Crystal  Symmetry  System  Method  Remark  Result
ZrTi4Mn (110) surface  #12  slab thickness = 7.8 Å  DFT-HSE06  doubtful: the cells may differ in a second way, such as a distortion that only some of them made, so their differences needn't come from the stated change  workfunction 4.0 eV
Sc5CoGa4 (110) surface  #123  slab thickness = 4.5 Å  DFT-r2SCAN  -  workfunction 3.4 eV
MnNi4Si4Ge2  #5  -  DFT-HSE06  doubtful: it includes the strain energy of another functional's geometry  energy relative to the composition-weighted average of MnNi4Ge6 and MnNi4Si6 in their I-42m forms 0.487 meV atom⁻¹
PbFe2HfO6  Pmn21  (010) surface, 11.1 Å film  DFT-HSE06  not the ground state  surface energy σ 0.6 J/m2